Calculated properties

Calculations on an isolated W atom dissolved in bond-switching-generated amorphous SiO2 of standard density (charge +1, mean over cells' lowest sites) with r2SCAN meta-GGA (remark: this method missed its lab check; the glass is a bond-switching model) yield a distance from W to its nearest atom of 1.75 Å.